NbNi2Al (P6_3/mmc)
functional: DFT-r2SCAN
electronic density of states near the Fermi level (within about 0.4 eV): 0.522 states/eV per atom

ZrTi2Mo (P4/mmm)
functional: DFT-PBEsol
electronic density of states near the Fermi level (within about 0.4 eV): 1.441 states/eV per atom

CaYAuSn (110) (F-43m), t_film = 5.2 Å
functional: HISS+SOC
ionization potential: 3.54 eV

Sr2HfPtO6 (C2/m), point defect In_Hf, on 1 of 4 sublattice sites
functional: MACE-MPA-0+D3(BJ) (machine-learned potential)
substitutional energy: 7.12 eV

Zr3Ir2RhAl3 (P31m), neutral Al vacancy, 27-atom cell
functional: DFT-HSE06
electronic density of states near the Fermi level (within about 0.4 eV): 0.447 states/eV per atom

AgAl7 (Fm-3m), point defect Sn_Al (next to 2 Ag and 10 Al), on 1 of 28 sublattice sites
functional: r²SCAN+D3(BJ)
electronic density of states near the Fermi level (within about 0.4 eV): 0.315 states/eV per atom

In5Ga2AsSb6 (Cm), point defect Ge_Ga (next to 1 As and 3 Sb), on 1 of 6 sublattice sites
functional: vdW-DF2
remark: doubtful: it includes the strain energy of another functional's geometry
substitutional energy: 0.52 eV

La2Ni4SbAs3 (P-4m2), Ga substituting for Sb, 1 in 4
functional: DFT-HSE06
electronic density of states near the Fermi level (within about 0.4 eV): 0.397 states/eV per atom

Ba2SeH2 (P-3m1)
functional: BLYP
remark: without LO-TO splitting
top zone-centre optical mode: 737 cm-1

Y2ZnAl (P4/mmm), neutral Y-on-Al antisite, 32-atom cell, from the pure elements
functional: PET-OMat-S (machine-learned potential)
energy of formation: 1.79 eV

SrNi4Ga2 (I4/mcm), (101) surface, 10.5 Å film
functional: MACE-MPA-0 (machine-learned potential)
specific surface energy: 1.21 J/m^2

ScIn2Se4 (R-3m), 2D form, layer count 1
functional: DFT (LDA)
electronic density of states near the Fermi level (within about 0.2 eV): 0.526 states/eV per atom

L10 VIr, point defect Zn_V, on 1 of 16 sublattice sites
functional: DFT-HSE06
substitutional energy: 0.60 eV

CoPdNi2 (11-20) (R3m), t_film = 6.4 Å
functional: DFT-HSE06
workfunction: 4.25 eV

CaNi4Sn2 (101) (I4/mcm), t_film = 10.9 Å
functional: DFT (LDA)
remark: doubtful: it includes the strain energy of another functional's geometry
specific surface energy: 1.52 J/m^2

Au4ZnHgGe2S8 (Pm)
functional: PBEsol+D3
remark: doubtful: it includes the strain energy of another functional's geometry
enthalpy of mixing ΔH_mix from the Pmn21 end members Au2HgGeS4 and Au2ZnGeS4: 4.321 meV per atom